Simulation summary

At the DFT (r2SCAN) level, Np-237 Moessbauer spectrometry of Br₄Fr₂NpO₂ [#14] shows a δ(Np) relative to NpAl₂ of -42 mm/s. According to DFT (r2SCAN), Rb2WAs2O9 [P-1] has a 4p-projected electron count per Rb site in the occupied bands of 6.0, a centre of gravity of the occupied Rb 4p states with respect to the top of the valence band of -7.87 eV, a 5d-projected electron count per W site in the occupied bands of 3.1, a centre of gravity of the occupied W 5d states with respect to the top of the valence band of -3.69 eV, a 4s-projected electron count per As site in the occupied bands of 0.5 and a centre of gravity of the occupied As 4s states with respect to the top of the valence band of -8.33 eV. According to DFT (r2SCAN), As₂GeSc₄Se [#10] has an EFG tensor eigenvalue V_zz for Ge of 2.01 ×10²¹ V/m², a η of the EFG at Ge of 0.75, a magnitude of the Ge quadrupole coupling constant of 9.52 MHz, a highest Ge NQR frequency of 1.51 MHz, an EFG tensor eigenvalue V_zz for Se of -1.94 ×10²¹ V/m² and a η of the EFG at Se of 0.04. According to r2SCAN+U+rVV10, Br₁₂Mn₃NaRb₄ [#229] has an avg. Bader charge (Rb) of 0.88 e, an avg. Bader charge (Na) of 0.86 e, an avg. Bader charge (Mn) of 1.40 e and an avg. Bader charge (Br) of -0.71 e. According to DFT (r2SCAN), HfNb4Mn5 [P4/mmm] has an avg. Bader charge (Hf) of 1.16 e, an avg. Bader charge (Nb) of 0.72 e and an avg. Bader charge (Mn) of -0.81 e. At the r2SCAN+rVV10 level, C₉H₁₃CuIN₉S₃ [#2] shows an avg. Bader charge (Cu) of 0.64 e, an avg. Bader charge (C) of 0.74 e, an avg. Bader charge (N) of -0.97 e, an avg. Bader charge (H) of 0.14 e, an avg. Bader charge (S) of 0.10 e and an avg. Bader charge (I) of -0.67 e. According to DFT (r2SCAN), Co₂GaIn [#123] has a K_0 of 133 GPa. At the DFT (r2SCAN) level, GaMgZn₃ [#11] shows a ⟨V_Bader⟩(Mg) of 7.1 Å³, a ⟨V_Bader⟩(Zn) of 18.4 Å³ and a ⟨V_Bader⟩(Ga) of 21.6 Å³. According to DFT (r2SCAN), BaPdPtGa5 [Imm2] has a perceptual lightness L* of 84, a CIE a* of 0.00, a b* of 7 and a CIELAB chroma C* of 7. According to DFT (r2SCAN), Ni₃RhSi₄Zr₂ [#115] has a ρλ product along the least favorable axis of 34.1 ×10⁻¹⁶ Ω m². According to r2SCAN+U, Ba2LaWO6 [P21/c] has a conduction-band effective mass of 0.98 m_e. According to r2SCAN+U shifted to the HSE06 gap, CrO₁₂P₃V₂ [#15] has a refractive index in the long-wavelength limit of 1.83, an ε_∞ of 3.36, a refractive index at a wavelength of 589 nm of 1.90, a Δn(λ → ∞) of 0.073, a Δn at 589 nm of 0.044 and a lowest photon energy with direct absorption coefficient α_dir ≥ 1 μm⁻¹ of 2.38 eV. According to r2SCAN+rVV10, Cl₆Hg₂Zn [#15] has an atomic volume of 26.4 Å^3/atom. At the hybrid DFT (HSE06) level, KRbSe₃Si [#12] shows a computed bandgap energy of 2.84 eV. At the DFT (r2SCAN) level, NaLi2PSe4 [I-42m] shows an atomic volume of 23.4 Å^3/atom. At the DFT (r2SCAN) level, F₇Fr₂Hg₂ [#12] shows a ΔH_f of -2.01 eV per atom. At the DFT (r2SCAN) level, Hf3NbRu4 [Pmmm] shows an EFG tensor eigenvalue V_zz for Nb of 0.69 ×10²¹ V/m², a η of the EFG at Nb of 0.02, a magnitude of the Nb quadrupole coupling constant of 5.32 MHz and a highest Nb NQR frequency of 0.886 MHz. At the r2SCAN+rVV10 level, Bi₆Se₁₃Sr₄ [#11] shows a VB1–VB2 splitting of 0.08 eV. According to DFT (r2SCAN), SrGeWO6 [P312] has a magnitude of the Ge quadrupole coupling constant of 4.32 MHz, a highest Ge NQR frequency of 0.719 MHz, an EFG tensor eigenvalue V_zz for W of 7.52 ×10²¹ V/m², a η of the EFG at W of 0.00, an EFG tensor eigenvalue V_zz for O of 4.14 ×10²¹ V/m² and a η of the EFG at O of 0.50. According to r2SCAN+SOC, Sb4(P2Se6)3 [P21/c] has a spin-splitting energy ΔE (VB) of 0.00 meV, an α (VB spin splitting) of 0.00 eV Å, a conduction band spin-splitting energy of 0.00 meV and a conduction-band spin-splitting constant α of 0.00 eV Å. According to r2SCAN+rVV10, Bi₂CuSr [#139] has an avg. Bader charge (Sr) of 1.36 e, an avg. Bader charge (Cu) of -0.15 e and an avg. Bader charge (Bi) of -0.60 e. According to r2SCAN+rVV10, RbCd3Cl7 [C2/m] has a computed smallest direct band-gap energy E_g,dir of 3.24 eV. At the DFT (r2SCAN) level, MoNbVW [#216] shows a 4d-projected electron count per Mo site in the occupied bands of 5.3 and a DOS-weighted average of E − E_F over occupied Mo 4d states of -2.34 eV. At the DFT (r2SCAN) level, BiCa₂Pt₂ [#15] shows a 5d-projected electron count per Pt site in the occupied bands of 9.3, a DOS-weighted average of E − E_F over occupied Pt 5d states of -3.09 eV, a 6s-projected electron count per Bi site in the occupied bands of 1.8, a DOS-weighted average of E − E_F over occupied Bi 6s states of -11.52 eV, a 6p-projected electron count per Bi site in the occupied bands of 4.0 and a DOS-weighted average of E − E_F over occupied Bi 6p states of -3.30 eV.